* Nb4LiS8 in R3m, rhombohedral: r²SCAN, Reuss's bound at 300 K Reuss bulk modulus KR at room temperature (r2SCAN) 26 GPa
* MnI2O6 in P2_1, monoclinic: r²SCAN+U+V mean Hubbard parameter U from r2SCAN linear-response calculations 6.93 eV, average metal–ligand intersite Hubbard V from linear response (r2SCAN) 1.20 eV
* YTlS2 in R-3m, rhombohedral: r2SCAN crystallographic density Dx 5.66 g/cm3, cohesion energy 4.76 eV/atom
* ZnB2S4 in I-4: HSE06 with spin-orbit coupling calculated band gap Eg 3.66 eV
* ZrNCl in R-3m: G0W0 from r²SCAN calculated Eg,dir − Eg (G0W0, no excitonic effects) 0.33 eV
* Ga4(BO3)3F3 in P2: r2SCAN V/N 9.0 Å3/atom
* Ru4CaGe4Sb2 in I-42m, tetragonal, without spin polarization: r2SCAN crystallographic density Dx 7.92 g/cm3, cohesion energy 4.75 eV/atom
* InIr2Er in Fm-3m, cubic: r2SCAN Er d-projected density of states at the Fermi level 0.07 per eV per Er atom
* BeClF in Pna2_1, orthorhombic: r²SCANh total magnetic moment per atom 0.00 Bohr magnetons per atom
* FeB3 in C2/m, monoclinic: r2SCAN (remark: the magnetic order is undecided) total magnetic moment per atom 0.00 Bohr magnetons per atom
* SrTlF5 in P4/mmm, tetragonal: r2SCAN V/N 12.9 Å3/atom
* YBS3 in Pna2_1, orthorhombic: HSE06 calculated band gap Eg 3.30 eV
* Li6AlSb3 in Imm2: r²SCAN+rVV10 crystallographic density Dx 3.50 g/cm3, cohesion energy 2.82 eV/atom
* AlCu5S4 in P-42m, tetragonal: r2SCAN crystallographic density Dx 4.96 g/cm3, cohesion energy 3.88 eV/atom
* CrLi2O4 in I-42d, tetragonal: r2SCAN total magnetic moment per atom 0.00 Bohr magnetons per atom
* AlNi2Li in Fm-3m, cubic: r2SCAN largest atom-resolved magnetic moment 0.19 μ_B, net magnetization 0.08 T, magnitude of the spin polarization at the Fermi level 40 %, energy of the lowest non-ferromagnetic order relative to the ferromagnetic state 5 meV per magnetic atom
* SnNi4Si3 in Pm, monoclinic: r2SCAN crystallographic density Dx 6.93 g/cm3, E_compound − E_competing phases 103 meV/atom, cohesion energy 4.82 eV/atom, total density of states (TDOS) at EF 0.27 per eV per atom
* ZrPa3S4 in Pm-3m, cubic: r2SCAN K0 144 GPa
* SrSiF6 in I4/m, tetragonal: r²SCAN0 formation energy from the elements -3.88 eV/atom
* wurtzite AlP in P63mc: PET-MAD, harmonic (on a structure that the potential relaxed and DFT didn't) lowest zone-center optical phonon frequency (MLIP, imaginary shown as negative) 113 cm-1, highest Γ-point phonon frequency without LO-TO splitting (machine-learning potential) 436 cm-1, lowest cell-doubling zone-boundary phonon frequency (MLIP, imaginary modes shown as negative) 90 cm-1, largest imaginary phonon frequency from a machine-learning potential (given as negative, 0 if none) 0 cm-1, maximum phonon frequency (machine-learning potential) 493 cm-1, mean phonon frequency ⟨ω⟩ (MLIP) 306 cm-1
* K2OHBr in P2_1/m, monoclinic: r2SCAN total magnetic moment per atom 0.00 Bohr magnetons per atom
* Ta4MnN5 in Cmcm, orthorhombic: r2SCAN V/N 10.5 Å3/atom
* SnCdTl2S4 in I-42m, tetragonal: HSE06 calculated band gap Eg 1.44 eV
* TaAgS3 in Cmcm, orthorhombic: r²SCAN+rVV10 shear modulus 40 GPa, tensile modulus 106 GPa
* Cs2AsF5 in Cm, monoclinic: HSE06 calculated band gap Eg 6.15 eV
* eskolaite (Cr2O3): HSE06 total magnetic moment per atom 0.00 Bohr magnetons per atom
* CsAsTeO6 in P312, trigonal: HSE06 calculated band gap Eg 4.86 eV
* BiRhCe in Pnma, orthorhombic: r2SCAN total magnetic moment per atom 0.00 Bohr magnetons per atom
* Re5Ta4 in I4/mmm, tetragonal: PBE formation energy from the elements -0.30 eV/atom
* Au3Tm in Pmmn, orthorhombic: PBE K0 111 GPa
* TaLu2RbO6 in P2_1/m, monoclinic: r²SCAN+rVV10 total magnetic moment per atom 0.00 Bohr magnetons per atom
* BeB2C2 in Pbcm, no spin: PBE crystallographic density Dx 2.31 g/cm3, cohesion energy 6.46 eV/atom, total density of states (TDOS) at EF 0.03 per eV per atom